DFT results

Calculations on the (111) face of face-centered cubic Pd (t_film = 6.7 Å) with GGA-PBEsol yield a mean nearest-neighbor separation of 2.745 Å, a slab thickness d between the centres of the outermost atoms of 4.486 Å and a minimum nearest-neighbour distance of 2.745 Å. Calculations on the (110) surface of Fe3NiB2 (Fmm2) (5.4 Å film) with GGA-PBEsol yield a mean nearest-neighbor separation of 2.043 Å, a slab thickness d between the centres of the outermost atoms of 4.632 Å and a minimum nearest-neighbour distance of 1.958 Å. With GGA-PBE, we obtain for the (100) face of Sr2ZrSnO6 (I4/m) (t_film = 8.7 Å) a mean nearest-neighbor separation of 2.132 Å, a slab thickness d between the centres of the outermost atoms of 7.891 Å and a minimum nearest-neighbour distance of 1.933 Å. Calculations on the (11-20) face of VMoN2 (P-6m2) (t_film = 4.2 Å) with GGA-PBE yield a mean nearest-neighbor separation of 2.005 Å, a slab thickness d between the centres of the outermost atoms of 2.640 Å and a minimum nearest-neighbour distance of 1.955 Å. Calculations on the (10-10) face of NbReSi (P-62m) (t_film = 11.9 Å) with GGA-PBE yield a mean nearest-neighbor separation of 2.525 Å, a slab thickness d between the centres of the outermost atoms of 10.29 Å and a minimum nearest-neighbour distance of 2.369 Å. With rev-vdW-DF2, we obtain for a two-dimensional (2D) nanosheet of ZrSnS4 (C2/m) (2 layers thick) a mean nearest-neighbor separation of 2.566 Å, a geometric thickness (center to center of the outermost atoms) of 8.826 Å and an average layer spacing d_avg of 5.878 Å. With GGA-PBE, we obtain for the (010) face of RhPtO4 (Cmmm) (t_film = 12.9 Å) a mean nearest-neighbor separation of 1.981 Å, a slab thickness d between the centres of the outermost atoms of 12.24 Å and a minimum nearest-neighbour distance of 1.939 Å. Calculations on the (11-20) face of Cd2ZnTe3 (P3m1) (t_film = 9.2 Å) with GGA-PBE yield a mean nearest-neighbor separation of 2.729 Å, a slab thickness d between the centres of the outermost atoms of 7.575 Å and a minimum nearest-neighbour distance of 2.623 Å. With GGA-PBE, we obtain for the (110) surface of Fe3Co2Ni (P4/mmm) (4.1 Å film) a mean nearest-neighbor separation of 2.370 Å, a slab thickness d between the centres of the outermost atoms of 2.132 Å and a minimum nearest-neighbour distance of 2.363 Å. With r²SCAN, we obtain for the (001) surface of Pt (Fm-3m) (7.9 Å film) a mean nearest-neighbor separation of 2.744 Å, a slab thickness d between the centres of the outermost atoms of 5.765 Å and a minimum nearest-neighbour distance of 2.744 Å. Calculations on a two-dimensional (2D) nanosheet of CoCl2 (P-3m1) (3 layers thick) with rev-vdW-DF2 yield a mean nearest-neighbor separation of 2.415 Å, a geometric thickness (center to center of the outermost atoms) of 14.14 Å and an average layer spacing d_avg of 5.726 Å. With GGA-PBE, we obtain for the (001) face of B1 YBi (t_film = 9.5 Å) a mean nearest-neighbor separation of 3.105 Å, a slab thickness d between the centres of the outermost atoms of 6.579 Å and a minimum nearest-neighbour distance of 3.041 Å. With GGA-PBEsol, we obtain for the (001) surface of PdSe2 (Pa-3) (12.5 Å film) a mean nearest-neighbor separation of 2.459 Å, a slab thickness d between the centres of the outermost atoms of 10.83 Å and a minimum nearest-neighbour distance of 2.399 Å. With GGA-PBEsol, we obtain for the (110) face of Au (Im-3m) (t_film = 11.5 Å) a mean nearest-neighbor separation of 2.799 Å, a slab thickness d between the centres of the outermost atoms of 9.139 Å and a minimum nearest-neighbour distance of 2.794 Å. With GGA-PBE, we obtain for the (0001) face of alpha-Zr (t_film = 5.2 Å) a mean nearest-neighbor separation of 2.956 Å, a slab thickness d between the centres of the outermost atoms of 2.295 Å and a minimum nearest-neighbour distance of 2.956 Å. Calculations on the (100) surface of Te5Se (P2) (17.4 Å film) with GGA-PBE yield a mean nearest-neighbor separation of 2.749 Å, a slab thickness d between the centres of the outermost atoms of 16.21 Å and a minimum nearest-neighbour distance of 2.605 Å. With r²SCAN, we obtain for the (11-20) surface of Ba2N (R-3m) (9.9 Å film) a mean nearest-neighbor separation of 2.534 Å, a slab thickness d between the centres of the outermost atoms of 8.323 Å and a minimum nearest-neighbour distance of 2.457 Å. Calculations on the (110) surface of chalcopyrite LiInSe2 (I-42d) (4.2 Å film) with GGA-PBEsol yield a mean nearest-neighbor separation of 2.568 Å, a slab thickness d between the centres of the outermost atoms of 2.503 Å and a minimum nearest-neighbour distance of 2.538 Å. Calculations on a (100)-oriented film of MoSi2 (t ≈ 8 Å, outermost Mo atoms replaced with W) with GGA-PBEsol yield a mean nearest-neighbor separation of 2.551 Å, a geometric thickness (center to center of the outermost atoms) of 6.287 Å and a separation between a replacement atom and the closest atom in the rest of the thin film of 2.521 Å. Calculations on the (010) face of NaLaAg2Zn2 (Cm) (t_film = 9.3 Å) with GGA-PBEsol yield a mean nearest-neighbor separation of 2.744 Å, a slab thickness d between the centres of the outermost atoms of 7.058 Å and a minimum nearest-neighbour distance of 2.534 Å. Calculations on the (10-10) face of sudburyite (PdSb) (t_film = 10.7 Å) with GGA-PBE yield a mean nearest-neighbor separation of 2.720 Å, a slab thickness d between the centres of the outermost atoms of 9.135 Å and a minimum nearest-neighbour distance of 2.707 Å. With GGA-PBEsol, we obtain for the (110) surface of CrCo2Si (Fm-3m) (7.9 Å film) a mean nearest-neighbor separation of 2.327 Å, a slab thickness d between the centres of the outermost atoms of 6.147 Å and a minimum nearest-neighbour distance of 2.238 Å. Calculations on the (001) face of CoNiSi2 (P2_1) (t_film = 4.4 Å) with GGA-PBEsol yield a mean nearest-neighbor separation of 2.265 Å, a slab thickness d between the centres of the outermost atoms of 2.804 Å and a minimum nearest-neighbour distance of 2.245 Å. Calculations on the (110) surface of NbC (F-43m) (8.6 Å film) with GGA-PBE yield a mean nearest-neighbor separation of 2.041 Å, a slab thickness d between the centres of the outermost atoms of 6.868 Å and a minimum nearest-neighbour distance of 2.015 Å.